Calculated properties

- the first transition state in the aqueous oxidation of the Si-Ge bond of Si(GeH3)(OH)2-GeH3 (a cluster model of SiGe) by H2O2, 1 further explicit water, etchant at 1 mol/L, multistep oxidation; at this point: Si-O forms and 2 H transfers: ωB97M-V/SMD//B3LYP-D4 Si-Ge Wiberg bond order (bond to the leaving group) 0.77, IAO charge on the central Si atom 1.25 e, leaving Ge atom charge (IAO) 0.03 e, Wiberg bond order of the Si–O bond being formed 0.48
- first transition state for Si-Ge bond cleavage by F⁻ in the SiGe cluster model Si(OH)F2-GeH3 in water, 3 further explicit waters, etchant at 1 mol/L, associative path; at this point: Si-F forms: ωB97M-V/SMD//B3LYP-D4 Si-Ge Wiberg bond order (bond to the leaving group) 0.91, IAO charge on the central Si atom 1.65 e, leaving Ge atom charge (IAO) 0.16 e, Wiberg bond order of the Si–F bond being formed 0.16
- second transition state in the aqueous oxidation of the Si-Ge bond of Si(GeH3)(OH)2-GeH3 (a cluster model of SiGe) by H2SO5, 3 further explicit waters, etchant at 1 mol/L, its parts already together, multistep oxidation; at this point: Ge-O forms, Si-Ge breaks, O-O breaks and 2 H transfers: ωB97M-V/SMD//B3LYP-D4 Si-Ge Wiberg bond order (bond to the leaving group) 0.76, IAO charge on the central Si atom 1.21 e, leaving Ge atom charge (IAO) 0.17 e
- intermediate on the aqueous HO2⁻ oxidation pathway for the Si-Ge bond of the SiH2(GeH3)-GeH3 cluster representing SiGe, 2 further explicit waters, etchant at 1 mol/L, multistep oxidation; at this point: adduct: ωB97M-V/SMD//B3LYP-D4 Si-Ge Wiberg bond order (bond to the leaving group) 0.70, IAO charge on the central Si atom 0.61 e, leaving Ge atom charge (IAO) -0.03 e, Wiberg bond index (WBI) for the new Si-O bond 0.42
- the first intermediate in the aqueous cleavage of the Si-Ge bond of SiH2(GeH3)-GeH3 (a cluster model of SiGe) by HF2⁻, 4 further explicit waters, etchant at 1 mol/L, associative path; at this point: adduct: ωB97M-V/SMD//B3LYP-D4 Si-Ge Wiberg bond order (bond to the leaving group) 0.76, IAO charge on the central Si atom 0.60 e, leaving Ge atom charge (IAO) 0.00 e, Wiberg bond index (WBI) for the new Si-F bond 0.31
- intermediate in the aqueous cleavage of the Si-Ge bond of SiH(GeH3)(OH)-GeH3 (a cluster model of SiGe) by HF with H3O⁺, 3 further explicit waters, etchant at 1 mol/L, its parts already together, associative path; at this point: adduct: ωB97M-V/SMD//B3LYP-D4 Si-Ge Wiberg bond order (bond to the leaving group) 0.97, IAO charge on the central Si atom 0.76 e, leaving Ge atom charge (IAO) 0.21 e, Wiberg bond index (WBI) for the new Si-F bond 0.50
- the second transition state in the aqueous oxidation of the Si-Ge bond of Si(OH)F2-GeH3 (a cluster model of SiGe) by peracetic acid, 3 further explicit waters, etchant at 1 mol/L, multistep oxidation; at this point: Ge-O forms, Si-Ge breaks and O-O breaks: ωB97M-V/SMD//B3LYP-D4 Si-Ge Wiberg bond order (bond to the leaving group) 0.67, IAO charge on the central Si atom 1.72 e, leaving Ge atom charge (IAO) 0.17 e
- transition state in the aqueous oxidation of the Si-Ge bond of Si(GeH3)(OH)2-GeH3 (a cluster model of SiGe) by H2O2, no further explicit waters, etchant at 1 mol/L, one-step oxidation; at this point: Si-O forms, Ge-O forms, Si-Ge breaks, O-O breaks and H transfer: ωB97M-V/SMD//B3LYP-D4 Si-Ge Wiberg bond order (bond to the leaving group) 0.65, IAO charge on the central Si atom 1.27 e, leaving Ge atom charge (IAO) 0.19 e, Wiberg bond order of the Si–O bond being formed 0.36